Within HSE, a C–vacancy defect pair (C_O–V_O) in o-HfO₂ (Pca2₁, no. 29) (charge +3, spin 1/2, on the O site with 3 Hf at a mean 2.10 Å and the O site with 4 Hf at a mean 2.18 Å, about C1 symmetry, nucleus: O with 4 Hf at 2.12 to 2.32 Å, 2.77 Å from the atom with the most spin) (remark: the electron may be partly the host's own) is found to have a spin-up minus spin-down p occupation in the atom's PAW sphere of 0.022 electrons.

Within HSE, a substitutional Mo impurity at the Ge site in rutile GeO₂ (P4₂/mnm, no. 136) (charge +1, spin 1/2, about D2h symmetry, nucleus: O with 2 Ge at 1.89 to 1.94 Å and 1 Mo at 1.94 Å, 1.94 Å from the atom with the most spin, mean of 4 alike) is found to have a spin-up minus spin-down p occupation in the atom's PAW sphere of -0.008 electrons.

Within HSE, Rh on Zr's site in monoclinic ZrO2 (P21/c) (charge 0, spin 1/2, about C1 symmetry, nucleus: O with 1 Rh at 2.08 Å and 3 Zr at 2.18 to 2.30 Å, 2.08 Å from the atom with the most spin) is found to have a spin-up minus spin-down p occupation in the atom's PAW sphere of 0.025 electrons.

Within HSE, an Al–vacancy defect pair (Al_Mg–V_Mg) in periclase (MgO) (charge 0, spin 1/2, about Cs symmetry, nucleus: O with 6 Mg at 2.08 to 2.16 Å, 2.92 Å from the atom with the most spin, mean of 2 alike) (remark: HSE06, which gave the structure, may spread the hole too far; its structure isn't quite that of the measured centre) is found to have a spin-up minus spin-down p occupation in the atom's PAW sphere of 0.025 electrons.